| Crystal | Space group | Case | Method | Theoretical E_gap [eV] |
|---|---|---|---|---|
| W3MoS3Se5 | P3m1, No. 156 | -3% uniaxial strain along [11-20] | HSE06@PBE | 0.84 |